DFT results

Q: What does DFT-r2SCAN give for Ga₂Au₂YLa (#164)?
A: The calculated band gap is 0.00 eV.

Task: estimate the DFT-HSE06 result for C₈HKN₄O₂ (#14).
Answer: calculated band gap 2.20 eV

Task: estimate the DFT-HSE06 result for NaAs4O6At (P6/mmm).
Answer: calculated band gap 3.30 eV

Q: What does DFT-HSE06 give for MnRb₂Br₄ (#11)?
A: The calculated band gap is 4.81 eV.

Q: What does DFT-HSE06 give for Sr2Ti6O11N2 (Cm)?
A: The calculated band gap is 3.09 eV.

Task: estimate the DFT-r2SCAN result for Sc4Ru2PtIn (R-3m).
Answer: calculated band gap 0.00 eV

Task: estimate the DFT-r2SCAN result for Ga₁₂PdMg₃ (#123).
Answer: calculated band gap 0.00 eV

Q: What does DFT-HSE06 give for RuTlH₂Cl₈ (#2)?
A: The calculated band gap is 2.03 eV.

Task: estimate the DFT-HSE06 result for PuNaO₂ (#15).
Answer: calculated band gap 1.90 eV

Task: estimate the r²SCAN+rVV10 result for Sn₃BiTe₆ (#11).
Answer: calculated band gap 0.00 eV

Task: estimate the GW (G0W0@r²SCAN) result for ordered LaSe₁.₇₅S₀.₂₅ (#1).
Answer: calculated band gap 0.76 eV

Q: What does DFT-HSE06 give for MnCu₅Br₁₂ (#12)?
A: The calculated band gap is 1.61 eV.